DFT results

| compound | symmetry | system | theory | remark | result |
|---|---|---|---|---|---|
| aqueous cleavage of the Si-O bond of Si(OH)2-O in the ring Si(OH)2O(SiH2O)3 (a cluster model of SiO2) by F⁻ | - | 3 further explicit waters, etchant at 1 mol/L, associative path | ωB97M-V/C-PCM//B3LYP-D4 | this method missed its lab check; the change with temperature is unreliable | log10 of the Eyring rate per bond in s⁻¹ (80 °C, 1 mol/L of etchant) 3.2 |
| neutral Nb atom interacting with a second neutral Nb atom in vacuum | - | lowest electronic state found, relative to the separate atoms | scalar-relativistic LDA | not checked against measurements | interaction energy (0.7 Å apart) 814.6 eV; interaction energy (0.8 Å apart) 496.5 eV; interaction energy (0.9 Å apart) 298.9 eV; interaction energy (1 Å apart) 177.9 eV; interaction energy (1.1 Å apart) 105.1 eV; interaction energy (1.2 Å apart) 60.84 eV |
| elementary step *N(CH3)2 + *N2H4 → *HN(CH3)2 + *NH2NH on the W(110) surface | - | - | optB88-vdW//rev-vdW-DF2 | not checked against measurements | reaction energy (each species adsorbed separately) -0.62 eV |
| amorphous Al2O3 surface with an OH density of 7.2 nm⁻² | - | reaction O-H* + Hf(MeCp)2Me2 → O-Hf(MeCp)Me2* + MeCpH (Hf(MeCp)2Me2 = dimethylbis(methylcyclopentadienyl)hafnium), 2.22 nm² cell | ωB97M-V//r²SCAN+rVV10 | r2SCAN+rVV10 missed its lab check on barriers; includes a surface proton's move; one patch of a glass that a learned potential made; the slab has a lower form | activation barrier (from the adsorbed state) 1.02 eV |
| BN | F-43m | vacancy of B next to a vacancy of N, charge +1, spin 1/2, about Cs symmetry, nucleus: B with 4 N at 1.47 to 1.60 Å, 3.06 Å from the atom with the most spin, mean of 2 alike | HSE | in a test radical the isotropic part was over 25% off the all-electron value | principal ¹¹B hyperfine value (smallest in size) -2.30 MHz; principal ¹¹B hyperfine value (middle in size) -4.21 MHz; principal ¹¹B hyperfine value (largest in size) -4.88 MHz; core-polarization part of the isotropic ¹¹B hyperfine coupling 0.38 MHz |
| gas-phase reaction RhCp(C4H6) → RhCp + butadiene | - | C4H6: butadiene | PBE0-D3(BJ) | - | shortest Rh-C distance to the leaving ligand in the reactant 2.091 Å; longest Rh-C distance to the leaving ligand in the reactant 2.121 Å; total Wiberg-Mayer bond order to the leaving ligand 1.88; Bader charge on the leaving ligand in the reactant -0.25 e; electronic dissociation energy to unrelaxed fragments 517 kJ/mol |
| gaseous SiCl2 | - | name: silicon dichloride | ωB97M-V//ωB97X-D3(BJ) | - | vertical ionization energy 10.07 eV; adiabatic ionization energy 9.62 eV; adiabatic electron affinity 1.08 eV |
| CH2C(C)CCCH* dissociation into CH2C(C)C* and CHC* on Ru(10-15) | - | - | rev-vdW-DF2 | this method missed its lab check | activation barrier from the adsorbed reactant 1.01 eV |
| gas-phase dissociative ionization e⁻ + Rh(EtCp)(C2H4)2 → Rh(EtCp)(C2H4)⁺ + C2H4 + 2 e⁻ | - | - | B2GP-PLYP-D3(BJ)//ωB97X-D3(BJ) | not checked against measurements | thermochemical threshold energy at 0 K 8.36 eV |
| layered hexagonal Al0.75Sc0.25N alloyed with In (8.33% of the cation sublattice), flat layers imposed | - | stress-free, one quasi-random Al32Sc12In4N48 cell | r²SCAN+rVV10 | not checked against measurements | lattice constant a 3.431 Å; lattice constant c 4.322 Å |
| cubic Mo | Im-3m | in biaxial tension in (110), equal strains in the plane, free along its normal | r²SCAN | - | strain energy (at 10% biaxial strain) 300.7 meV/atom; strain energy (at 11% biaxial strain) 344.6 meV/atom; strain energy (at 12% biaxial strain) 385.9 meV/atom |
| amorphous form of In2O3 | - | O atom (bonded to 3 In; 3.75 Å from the defect) at interstitial H (charge +1; as a hydroxyl; nearest metals In at 2.9 Å, In at 2.9 Å, In at 2.9 Å, In at 3.1 Å and In at 3.1 Å) | r²SCAN | such values missed their lab check; a learned potential made the glass | quadrupole coupling C_Q of ¹⁷O 5.94 MHz; field-gradient asymmetry η 0.26 |